DFT results

Task: estimate the PBEsol result for trigonal K2PbSnSb2 in P3m1.
Answer: heat of formation -0.30 eV per atom

Q: What does PBEsol give for hexagonal MoSe3 in P6322?
A: The volume is 22.4 Å³ per atom.

Task: estimate the MACE-MPA-0 (machine-learned potential) result for LaMg2Zn2 in C2/m (remark: doubtful: it relaxed to a cell whose proportions differ from the given one's by over 8%).
Answer: lowest ω_opt(Γ) (< 0 if imaginary) 72.93 cm^-1

Q: What does r²SCAN+D3(BJ) give for trigonal HfSn4S6Se4 in P3m1 (+1.5% biaxial strain parallel to (0001), zero out-of-plane strain)?
A: The average nearest-neighbor distance ⟨d_NN⟩ is 2.628 angstrom, the minimum first-shell coordination distance d_min of Se is 2.671 angstrom and the longest center-to-vertex distance in the Se coordination polyhedron is 2.692 angstrom.

Task: estimate the PBEsol result for rhombohedral NiPt2Te6 in R-3.
Answer: compression modulus 66 GPa

Task: estimate the PBEsol result for rhombohedral ZnHgSn2O6 in R3.
Answer: compression modulus 171 GPa

Task: estimate the HSE06 result for tetragonal Au2CuIn in I4/mmm.
Answer: DOS near E_F (about ±0.2 eV) 0.225 states/eV per atom and avg. Fermi velocity v_F 16.02 10⁵ m/s

Task: estimate the r²SCAN+D3(BJ) result for orthorhombic Al4ZrSiO10 in Amm2.
Answer: volume 10.1 Å³ per atom

Task: estimate the HSE06 result for TaIrAu in Imm2.
Answer: DOS near E_F (about ±0.2 eV) 0.370 states/eV per atom and avg. Fermi velocity v_F 5.889 10⁵ m/s

Q: What does PBEsol give for La2Al2SeS3 in Pm?
A: The volume is 21.3 Å³ per atom.

Task: estimate the SevenNet-l3i5 (machine-learned potential) result for monoclinic Mn2W in C2/m.
Answer: heat of formation 0.02 eV per atom

Q: What does PBEsol give for monoclinic AlB3N3Sb in Cm?
A: The DOS near E_F (about ±0.2 eV) is 0.107 states/eV per atom.

Q: What does PBEsol give for tetragonal NaHg2GaS4 in I-42m?
A: The compression modulus is 49 GPa.

Task: estimate the LDA result for rhombohedral TlCd2BO3BrCl in R3 (remark: doubtful: it includes the strain energy of another functional's geometry).
Answer: heat of formation -1.54 eV per atom

Q: What does PBEsol give for cubic LaYOs4 in F-43m (remark: without LO-TO splitting)?
A: The highest optical phonon frequency at Γ is 204 cm^-1.

Task: estimate the HSE06 result for hexagonal BaRh3B2 in P6/mmm.
Answer: volume 13.8 Å³ per atom

Task: estimate the vdW-DF2 result for tetragonal Nb3IrRu2 in P4/mmm.
Answer: volume 17.2 Å³ per atom

Q: What does BLYP give for Sn2GeSi in Pmm2 (-0.75% uniaxial strain along [010])?
A: The DOS near E_F (about ±0.2 eV) is 0.108 states/eV per atom, the strain energy per atom is 0.326 meV atom⁻¹ and the uniaxial stress (+ tensile, − compressive) is -0.512 GPa.

Q: What does LDA give for cubic ScNi5 in F-43m?
A: The heat of formation is -0.28 eV per atom.

Q: What does r2SCAN give for tetragonal SrCo2Si2 in I4/mmm (in the SrCo2Ge2 lattice)?
A: The lowest ω_opt(Γ) (< 0 if imaginary) is 137.6 cm^-1.

Task: estimate the SevenNet-0+D3(BJ) (machine-learned potential) result for monoclinic MgZn3Si2O8 in Cm (remark: doubtful: the cell and its end members may not have kept one structure).
Answer: E_mix (ref. Mg2SiO4 and Zn2SiO4, both Cmc21) -0.686 meV atom⁻¹

Task: estimate the HSE06 result for rhombohedral RbLi2AsBr6 in R-3.
Answer: computed energy band gap 3.93 eV

Q: What does PET-OMAD-S (machine-learned potential) give for orthorhombic Al2B4N3P3 in C222?
A: The compression modulus is 178 GPa.

Task: estimate the LDA result for tetragonal LaY2Cu in P4mm (remark: without LO-TO splitting).
Answer: highest optical phonon frequency at Γ 137 cm^-1

Task: estimate the PBEsol result for tetragonal TaPt3Zn2 in P4/mmm (remark: without LO-TO splitting).
Answer: highest optical phonon frequency at Γ 214 cm^-1

Q: What does r2SCAN give for trigonal K2Ta2SeS3 in P3m1?
A: The computed energy band gap is 0.92 eV.

Task: estimate the r2SCAN result for orthorhombic Ti2TaAl3 in Cmmm.
Answer: lowest ω_opt(Γ) (< 0 if imaginary) 193.3 cm^-1

Q: What does AM05 give for triclinic CsSnAlF6 in P1 (remark: doubtful: it includes the strain energy of another functional's geometry)?
A: The heat of formation is -2.89 eV per atom.

Q: What does SevenNet-0 (machine-learned potential) give for tetragonal ZrAg5Ga in P4/mmm?
A: The single-crystal elastic constant C44 is 23.75 GPa, the Poisson's ratio (Hill) is 0.410, the longitudinal sound velocity v_l (polycrystalline) is 3.545 km s⁻¹, the transverse wave speed c_T in a polycrystalline solid is 1.387 km s⁻¹ and the Θ_D (elastic) is 174.1 K.

Q: What does r2SCAN give for Nb4ZnC2P in P-6m2?
A: The DOS near E_F (about ±0.2 eV) is 0.297 states/eV per atom.

Q: What does r²SCAN+rVV10 give for trigonal TiSn2S4Se2 in P-3m1?
A: The single-crystal elastic constant C13 is 10.89 GPa, the single-crystal elastic constant C33 is 31.62 GPa, the single-crystal elastic constant C44 is 9.19 GPa and the Poisson's ratio (Hill) is 0.238.

Q: What does r²SCAN+D3(BJ) give for rhombohedral LiSc2BiO6 in R3 (remark: doubtful)?
A: The directionally averaged hole effective mass (harmonic mean) is 5.985 mₑ.